First-principles data

Ba2Pd2Al (C2/c, No. 15) was studied in r2SCAN meta-GGA, where its ħω_p equals 2.37 eV, its square root of the mean-square Fermi velocity equals 4.62 ×10⁵ m/s, its electrical resistivity times electron MFP equals 43.7 ×10⁻¹⁶ Ω m², its minimum plasma frequency equals 1.68 eV, its max. plasma freq. equals 3.15 eV and its ρλ product along the best axis equals 26.7 ×10⁻¹⁶ Ω m².